First-principles data

With LDA, we obtain for V6PN2 [P312, trigonal] a density of states N(E) averaged over approximately EF ± 0.2 eV of 0.678 states/eV per atom.

Calculations on W2Mo [Fmmm, orthorhombic] with SCAN yield a density of states N(E) averaged over approximately EF ± 0.2 eV of 0.451 states/eV per atom and an average Fermi velocity of 8.152 10⁵ m/s.

With LDA, we obtain for NiCu [P-3m1, trigonal] a density of states N(E) averaged over approximately EF ± 0.2 eV of 1.145 states/eV per atom, an average Fermi velocity of 2.567 10⁵ m/s, a DOS spin polarization near EF of -56.34 % and a largest on-site spin moment of 0.382 μB.

With SCAN, we obtain for SrCaRu2O6 [I-42m, tetragonal] a density of states N(E) averaged over approximately EF ± 0.2 eV of 0.838 states/eV per atom.

With LDA, we obtain for CrWB2 [Amm2, orthorhombic] (fixed NbWB2 cell) a density of states N(E) averaged over approximately EF ± 0.2 eV of 0.736 states/eV per atom and an average Fermi velocity of 3.430 10⁵ m/s.

With r2SCAN, we obtain for ZrTaSiN [R3m, rhombohedral] (fixed ZrVSiN cell) a density of states N(E) averaged over approximately EF ± 0.2 eV of 0.434 states/eV per atom and an average Fermi velocity of 4.700 10⁵ m/s.

With PBEsol, we obtain for CaIn2Si2 [P4mm] a density of states N(E) averaged over approximately EF ± 0.2 eV of 0.170 states/eV per atom, an elastic modulus C11 of 78.71 GPa, an elastic modulus C12 of 38.05 GPa, an elastic modulus C13 of 20.71 GPa, an elastic modulus C33 of 63.20 GPa and an elastic modulus C44 of -9.67 GPa.

Calculations on delta-WN [P-6m2, hexagonal] with PBEsol yield a density of states N(E) averaged over approximately EF ± 0.2 eV of 0.517 states/eV per atom and an average Fermi velocity of 7.013 10⁵ m/s.

Calculations on ZrCu2Al [Fm-3m] (on the lattice of ZrCu2Cd) with PBEsol yield a density of states N(E) averaged over approximately EF ± 0.2 eV of 0.325 states/eV per atom and an average Fermi velocity of 7.065 10⁵ m/s.

Calculations on RuCoAgAl [F-43m, cubic] with r2SCAN yield a density of states N(E) averaged over approximately EF ± 0.2 eV of 0.653 states/eV per atom, an average Fermi velocity of 3.218 10⁵ m/s, a DOS spin polarization near EF of -52.40 % and a largest on-site spin moment of 1.716 μB.

With PBE, we obtain for Zr5Te2Se2 [C2/m, monoclinic] a density of states N(E) averaged over approximately EF ± 0.2 eV of 0.627 states/eV per atom.

With LDA, we obtain for LiGaSSe [P3m1] a density of states N(E) averaged over approximately EF ± 0.2 eV of 0.203 states/eV per atom.